{"compound": "gas-phase dissociative electron attachment e⁻ + PH2(OEt) → PH(OEt)⁻ + H", "method": "CCSD(T)//ωB97X-D3(BJ)", "remark": "not checked against measurements", "thermochemical threshold at 0 K [eV]": 2.46}
{"compound": "gas-phase dissociative electron attachment e⁻ + In(allyl)Me2 → In(allyl)Me + CH3⁻", "method": "B2GP-PLYP-D3(BJ)//ωB97X-D3(BJ)", "remark": "not checked against measurements", "thermochemical threshold at 0 K [eV]": 2.62}
{"compound": "gas-phase DEA reaction SiHBrI₂ + e⁻ → SiHBrI + I⁻", "method": "r²SCAN-D4//ωB97X-D3(BJ)", "remark": "not checked against measurements", "thermochemical threshold at 0 K [eV]": -0.11}
{"compound": "the gas-phase dissociative electron attachment e⁻ + FeMe2 → FeMe + CH3⁻", "method": "CCSD(T)//ωB97X-D3(BJ)", "remark": "not checked against measurements; spin-contaminated", "thermochemical threshold at 0 K [eV]": 2.70}
{"compound": "F atom elimination from C₂F₅ upon gas-phase electron capture to leave the C₂F₄⁻ anion", "system": "parent molecule: pentafluoroethyl radical", "method": "ωB97M-V//ωB97X-D3(BJ)", "remark": "not checked against measurements", "thermochemical threshold at 0 K [eV]": 3.14}
{"compound": "gas-phase dissociative electron attachment e⁻ + Ti(NH2)2(NMe2) → Ti(NH2)2⁻ + NMe2", "method": "CCSD(T)//ωB97X-D3(BJ)", "remark": "not checked against measurements; spin-contaminated", "thermochemical threshold at 0 K [eV]": 3.33}
{"compound": "the gas-phase dissociative ionization e⁻ + AlCl3 → AlCl2⁺ + Cl + 2 e⁻", "method": "PBE0-D3(BJ)//ωB97X-D3(BJ)", "remark": "not checked against measurements", "thermochemical threshold at 0 K [eV]": 12.75}
{"compound": "electron-induced fragmentation of gas-phase GeS into S⁺, a neutral germanium atom and 2 outgoing electrons", "method": "ωB97M-V//ωB97X-D3(BJ)", "remark": "not checked against measurements; an atom's spin-orbit lowering may be too small", "thermochemical threshold at 0 K [eV]": 15.95}
{"compound": "dissociative ionization of gaseous Zr(SiH₃)Cl₃ to ZrCl₃⁺ + SiH₃ + 2e⁻ by electron impact", "method": "r²SCAN-D4//ωB97X-D3(BJ)", "remark": "not checked against measurements", "thermochemical threshold at 0 K [eV]": 10.00}
{"compound": "gas-phase DEA reaction Mo(CF₃)F₅ + e⁻ → Mo(CF₃)F₄ + F⁻", "method": "r²SCAN-D4//ωB97X-D3(BJ)", "remark": "not checked against measurements", "thermochemical threshold at 0 K [eV]": 0.60}
{"compound": "the gas-phase dissociative ionization e⁻ + AsClBr → AsCl⁺ + Br + 2 e⁻", "method": "ωB97M-V//ωB97X-D3(BJ)", "remark": "not checked against measurements", "thermochemical threshold at 0 K [eV]": 11.41}
{"compound": "gas-phase electron-impact dissociative ionization IrO₂Cl + e⁻ → Cl⁺ + IrO₂ + 2e⁻", "method": "B2GP-PLYP-D3(BJ)//ωB97X-D3(BJ)", "remark": "not checked against measurements", "thermochemical threshold at 0 K [eV]": 16.43}